r²SCAN predicts that TiSnO4 in Pca21 has a volume of 11.7 Å³/atom.